Within HSE12s+SOC, an ultrathin sheet of Y2CI2 (P-3m1) (2 layers) is found to have an E_vac − E_VBM of 5.37 eV.
Within DFT-r2SCAN, the (11-20) facet of MgCd2Se3 (P-3m1) (7.9 Å film) is found to have an E_vac − E_VBM of 5.28 eV.